Computed values

Ge on Al's site next to S on N's site in wurtzite AlN in P63mc (charge -1, spin 1/2, about Cs symmetry, nucleus: Al with 4 N at 1.86 to 1.91 Å, 3.18 Å from the atom with the most spin, mean of 2 alike) was studied in HSE06, where its e²qQ/h of ²⁷Al equals -3.35 MHz, its EFG asymmetry (V_xx − V_yy)/V_zz equals 0.42, its Voronoi spin population of the atom equals 0.006 electrons, its net s-electron spin within the atom's projector augmented-wave sphere equals 0.001 electrons, its l = 1 component of the spin population in the atom's PAW sphere equals 0.001 electrons and its integrated d spin density inside the atomic PAW sphere equals 0.001 electrons.